{"formula": "MgScO₄B", "sg": "Pmc2₁", "xc": "r2SCAN+U, scaled to measurement", "Mn²⁺ luminescence energy from r2SCAN+U [eV]": 1.72}
{"formula": "Hf₂GaMg₂Lu₃O₁₂", "sg": "I4₁/acd", "xc": "r2SCAN+U, scaled to measurement", "Mn²⁺ luminescence energy from r2SCAN+U [eV]": 2.12}
{"formula": "SrMgB2O5", "sg": "P21/c", "xc": "r2SCAN+U, scaled to measurement", "Mn²⁺ luminescence energy from r2SCAN+U [eV]": 1.95}
{"formula": "MgSbF₅", "sg": "P2₁/c", "xc": "r2SCAN+U, scaled to measurement", "Mn²⁺ luminescence energy from r2SCAN+U [eV]": 2.08}
{"formula": "ordered Na₀.₂₅Li₀.₇₅MgSbO₄", "sg": "I4̄2d", "xc": "r2SCAN+U, scaled to measurement", "Mn²⁺ luminescence energy from r2SCAN+U [eV]": 1.50}
{"formula": "Mg3HgBe4F16", "sg": "P-4", "xc": "r2SCAN+U, scaled to measurement", "Mn²⁺ luminescence energy from r2SCAN+U [eV]": 2.49}
{"formula": "double perovskite WCa₃O₆", "xc": "r2SCAN+U, scaled to measurement", "Mn²⁺ luminescence energy from r2SCAN+U [eV]": 1.77}
{"formula": "SrCaF4", "sg": "P4/mmm", "xc": "r2SCAN+U, scaled to measurement", "Mn²⁺ luminescence energy from r2SCAN+U [eV]": 2.37}
{"formula": "tetragonal WCaO₄", "xc": "r2SCAN+U, scaled to measurement", "Mn²⁺ luminescence energy from r2SCAN+U [eV]": 2.30}
{"formula": "defect chalcopyrite Al₂CdS₄", "sg": "I4̄", "xc": "r2SCAN+U, scaled to measurement", "Mn²⁺ luminescence energy from r2SCAN+U [eV]": 2.15}
{"formula": "GaZnMgS₃Cl", "sg": "P2/c", "xc": "r2SCAN+U, scaled to measurement", "Mn²⁺ luminescence energy from r2SCAN+U [eV]": 1.68}
{"formula": "PbCaI₄", "sg": "C2/m", "xc": "r2SCAN+U, scaled to measurement", "Mn²⁺ luminescence energy from r2SCAN+U [eV]": 1.92}
{"formula": "Al₂CaO₄", "sg": "P2₁/m", "xc": "r2SCAN+U, scaled to measurement", "Mn²⁺ luminescence energy from r2SCAN+U [eV]": 1.81}
{"formula": "SrAs₂O₆", "sg": "P3̄1m", "case": "ion: Mn2+, site: Sr", "xc": "r2SCAN+U, scaled to measurement", "Mn²⁺ luminescence energy from r2SCAN+U [eV]": 2.63}
{"formula": "KMgBO3", "sg": "P213", "xc": "r2SCAN+U, scaled to measurement", "Mn²⁺ luminescence energy from r2SCAN+U [eV]": 1.93}
{"formula": "Zn₃Ca₃Te₂O₁₂ garnet", "case": "ion: Mn2+, site: Ca", "xc": "r2SCAN+U, scaled to measurement", "Mn²⁺ luminescence energy from r2SCAN+U [eV]": 1.99}